DFT results

r2SCAN predicts that Ag7S5 (space group No. 12) has a width of the photon-energy range with hyperbolic dispersion of 0.39 eV and a mean interband ε″ (800–2500 nm) of 19.
r2SCAN predicts that beta-CuSe has a width of the photon-energy range with hyperbolic dispersion of 0.50 eV and a mean interband ε″ (800–2500 nm) of 7.0.
r2SCAN predicts that TiPd6Zn5 (space group No. 10) has a width of the photon-energy range with hyperbolic dispersion of 0.00 eV and a mean interband ε″ (800–2500 nm) of 38.
r2SCAN predicts that Sr2Ir3AuSb4 (space group No. 115) has a width of the photon-energy range with hyperbolic dispersion of 0.00 eV and a mean interband ε″ (800–2500 nm) of 30.
r²SCAN+rVV10 gives CuAuBi (space group P-3m1) a width of the photon-energy range with hyperbolic dispersion of 0.00 eV and a mean interband ε″ (800–2500 nm) of 48.
r2SCAN gives BaPt5Sn2 (space group No. 71) a width of the photon-energy range with hyperbolic dispersion of 0.00 eV and a mean interband ε″ (800–2500 nm) of 39.
r2SCAN gives Ba2Mg6Al (space group No. 12) a width of the photon-energy range with hyperbolic dispersion of 0.00 eV and a mean interband ε″ (800–2500 nm) of 43.
r2SCAN predicts that La2Ni3PdGa4 (space group No. 115) has a width of the photon-energy range with hyperbolic dispersion of 0.00 eV and a mean interband ε″ (800–2500 nm) of 39.
r2SCAN gives ordered ScHf0.5Zr0.5 (space group No. 160) a width of the photon-energy range with hyperbolic dispersion of 0.00 eV and a mean interband ε″ (800–2500 nm) of 41.
r2SCAN gives CaRh3SnGe (space group No. 187) a width of the photon-energy range with hyperbolic dispersion of 0.00 eV and a mean interband ε″ (800–2500 nm) of 22.
r²SCAN+rVV10 predicts that Ge5Te6 (space group No. 12) has a width of the photon-energy range with hyperbolic dispersion of 0.00 eV and a mean interband ε″ (800–2500 nm) of 37.
r2SCAN predicts that CaCu6Ga2 (space group No. 123) has a width of the photon-energy range with hyperbolic dispersion of 0.00 eV and a mean interband ε″ (800–2500 nm) of 42.
r2SCAN predicts that Mg5Ni6Ge (space group Immm) has a width of the photon-energy range with hyperbolic dispersion of 0.00 eV and a mean interband ε″ (800–2500 nm) of 24.
r2SCAN predicts that Mg2Zn (space group No. 140) has a width of the photon-energy range with hyperbolic dispersion of 0.00 eV and a mean interband ε″ (800–2500 nm) of 61.
r2SCAN gives BaNi5Sb2 (space group No. 71) a width of the photon-energy range with hyperbolic dispersion of 0.00 eV and a mean interband ε″ (800–2500 nm) of 38.
r2SCAN gives Sr2MgPt4Ga3 (space group No. 115) a width of the photon-energy range with hyperbolic dispersion of 0.00 eV and a mean interband ε″ (800–2500 nm) of 45.
r2SCAN gives Sc3Hf2NbN6 (space group C2/m) a width of the photon-energy range with hyperbolic dispersion of 0.00 eV and a mean interband ε″ (800–2500 nm) of 28.
r2SCAN predicts that Y2RuIn8 (space group No. 123) has a width of the photon-energy range with hyperbolic dispersion of 0.00 eV and a mean interband ε″ (800–2500 nm) of 40.
r2SCAN predicts that DyNi4As2 (space group No. 136) has a width of the photon-energy range with hyperbolic dispersion of 0.00 eV and a mean interband ε″ (800–2500 nm) of 40.
r²SCAN+U predicts that CuPtO2 (space group No. 47) has a width of the photon-energy range with hyperbolic dispersion of 1.11 eV and a mean interband ε″ (800–2500 nm) of 7.4.
r2SCAN predicts that CaPtZn (space group No. 62) has a width of the photon-energy range with hyperbolic dispersion of 0.00 eV and a mean interband ε″ (800–2500 nm) of 27.
r2SCAN gives ErNi4B (space group No. 191) a width of the photon-energy range with hyperbolic dispersion of 0.00 eV and a mean interband ε″ (800–2500 nm) of 46.
r2SCAN gives Ba2Pt (space group No. 136) a width of the photon-energy range with hyperbolic dispersion of 0.00 eV and a mean interband ε″ (800–2500 nm) of 21.
r2SCAN gives Mg5In5Ga2 (space group C2/m) a width of the photon-energy range with hyperbolic dispersion of 0.00 eV and a mean interband ε″ (800–2500 nm) of 87.